Na3Li(CO3)2 (space group C2/m, monoclinic) by DFT-r2SCAN => high-frequency dielectric constant 2.35, frequency of the lowest Γ-point optical mode 72 cm-1, ω_max(Γ) with LO–TO splitting 1577 cm-1
Al3AsSe3 (space group Cm, monoclinic) by HSE06+D3 => high-frequency dielectric constant 6.11, frequency of the lowest Γ-point optical mode 51 cm-1, ω_max(Γ) with LO–TO splitting 464 cm-1
Sr3Be4N4Te (space group I4/mcm, tetragonal) by DFT-r2SCAN => high-frequency dielectric constant 5.36, frequency of the lowest Γ-point optical mode 71 cm-1, ω_max(Γ) with LO–TO splitting 1030 cm-1